First-principles data

Formula & Case & Functional & Remark & Result \\
\hline
anatase TiO$_2$ supercell of 16 formula units containing 4 V substituted for Ti and 1 Ti vacancy & lowest in energy of the arrangements tried, relaxed to σ$_{ij}$ = 0, C2 space group, ideal anatase frame with a ≤ b, one domain, fixed-strain response at 0 K & LDA & the same calculation in r2SCAN+rVV10 missed its lab check; the cell is polar, so this may be a frozen ferroelectric's response & Tr(ε$_{static}$)/3 66.0; static κ along the a axis 87.0; static dielectric constant along b 87.0; c-axis static dielectric constant 24.0 \\
HfO$_2$ in the monoclinic P21/c phase, anion-codoped with N (3.12% of anion sites) and H (3.12% of anion sites) & σ = 0, Hf$_{32}$O$_{60}$N$_2$H$_2$ supercell & PBEsol & - & mean static dielectric constant at fixed strain 18.0; lowest principal static κ at fixed strain 15.3; median principal value of the static relative permittivity tensor, constant strain 18.9; largest eigenvalue of the static dielectric tensor at fixed strain 19.9 \\
B1 MgO in which 1 Mg atoms are replaced by Al and 1 O atoms by N, in 16 formula units & lowest-energy arrangement found, stress-free relaxation, SG I4mm, pseudocubic axes chosen so a ≤ b ≤ c, single domain at 0 K with strain fixed & PBEsol & the same calculation in r2SCAN+rVV10 missed its lab check; r2SCAN+rVV10 misses the rise in permittivity seen in real (Be,Mg)O films & Tr(ε$_{static}$)/3 11.5; static κ along the a axis 11.3; static dielectric constant along b 11.6; c-axis static dielectric constant 11.6 \\
Na/Nb co-doped CaTiO$_3$ perovskite (1 Na replacing Ca and 1 Nb replacing Ti per 8 f.u.) & one SQS supercell relaxed to zero stress, P1 symmetry, a$_{pc}$ ≤ b$_{pc}$ ≤ c$_{pc}$, monodomain, fixed-strain response at T = 0 K & LDA & the same calculation in r2SCAN+rVV10 missed its lab check; the perovskite cell's tilts and polarity may come from its cation order; the cell is polar, so this may be a frozen ferroelectric's response; r2SCAN+rVV10 overestimates undoped CaTiO3's permittivity & Tr(ε$_{static}$)/3 162; static κ along the a axis 151; static dielectric constant along b 235; c-axis static dielectric constant 100 \\
CaO:Mg (rock salt, 1 Mg_Ca in 16 f.u.) & stress-free, space group Im-3m, pseudocubic axes a ≤ b ≤ c, single domain at 0 K and fixed strain & LDA & the same calculation in r2SCAN+rVV10 missed its lab check & Tr(ε$_{static}$)/3 16.2; static κ along the a axis 16.2; static dielectric constant along b 16.2; c-axis static dielectric constant 16.2 \\
(Mg, Ta) co-doped monoclinic Hf$_{0.5}$Zr$_{0.5}$O$_2$ (P21/c) with 6.25% Mg and 12.5% Ta on the cation sites & σ = 0, single SQS configuration, Hf$_{13}$Zr$_{13}$Ta$_4$Mg$_2$O$_{64}$ & r2SCAN+rVV10 & - & mean static dielectric constant at fixed strain 19.1; lowest principal static κ at fixed strain 15.7; median principal value of the static relative permittivity tensor, constant strain 19.9; largest eigenvalue of the static dielectric tensor at fixed strain 21.8 \\
tetragonal (P42/nmc) HfO2 with Al on 3.12% of the cation sites and P on 3.12% of the cation sites & stress-free, one quasi-random Hf30AlPO64 cell & LDA & the same calculation in r2SCAN+rVV10 missed its lab check; the tetragonal cell is distorted, and is tetragonal only on average & mean static dielectric constant at fixed strain 33.6; lowest principal static κ at fixed strain 21.2; median principal value of the static relative permittivity tensor, constant strain 38.2; largest eigenvalue of the static dielectric tensor at fixed strain 41.3 \\
Hf$_{0.5}$Zr$_{0.5}$O$_2$ in the tetragonal P42/nmc structure with Ag replacing 6.25% of the cations, charge-balanced by vacancies on 4.69% of the O sites & σ = 0, single SQS configuration, Hf$_{15}$Zr$_{15}$Ag$_2$O$_{61}$ & r2SCAN+rVV10 & this method missed its lab check; the tetragonal cell is distorted, and is tetragonal only on average & mean static dielectric constant at fixed strain 28.3; lowest principal static κ at fixed strain 25.5; median principal value of the static relative permittivity tensor, constant strain 28.4; largest eigenvalue of the static dielectric tensor at fixed strain 31.1 \\
P42/nmc-phase Hf$_{0.5}$Zr$_{0.5}$O$_2$ whose cation sites are 6.25% Y and whose anion sites are 3.12% H & σ = 0, single SQS configuration, Hf$_{15}$Zr$_{15}$Y$_2$O$_{62}$H$_2$ & LDA & the same calculation in r2SCAN+rVV10 missed its lab check; functionals disagree widely & mean static dielectric constant at fixed strain 40.1; lowest principal static κ at fixed strain 21.6; median principal value of the static relative permittivity tensor, constant strain 45.3; largest eigenvalue of the static dielectric tensor at fixed strain 53.4 \\
P21/c-phase Hf$_{0.5}$Zr$_{0.5}$O$_2$ with 3.12% of cation sites Ga, 3.12% of cation sites Sc and 1.56% of O sites vacant to compensate charge & σ = 0, single SQS configuration, Hf$_{15}$Zr$_{15}$GaScO$_{63}$ & HSE06 & - & mean static dielectric constant at fixed strain 18.4; lowest principal static κ at fixed strain 16.0; median principal value of the static relative permittivity tensor, constant strain 19.1; largest eigenvalue of the static dielectric tensor at fixed strain 20.1 \\